Calculated properties

1. Si [Fd-3m, #227], struck Si lattice atom, 4-fold coordinated by Si, 144 atoms in the cell, 0 K, knock-on direction ≈3° from [111] and 3° from an outward bond vector, Si atom 2.4 Å ahead and 0.1 Å off that line, one run with recoil energy 13.1 eV: r2SCAN molecular dynamics (remark: from the last frame, without relaxing) number of Si lattice sites left unoccupied 1, total number of atoms left in interstitial, off-lattice or antisite positions 1, N_repl (same-species replacements) 0.00, final PKA distance d_final from its starting site 0.2 angstrom